DFT results

Br4KP (space group P21/c)
functional: r2SCAN+rVV10
nearest neighbours (P–Br): 2.26 Å
nearest neighbours (K–Br): 3.21 Å

CCl6Sc4 (space group Pbam)
functional: DFT-r2SCAN
nearest neighbours (Sc–C): 2.26 Å
nearest neighbours (Sc–Cl): 2.55 Å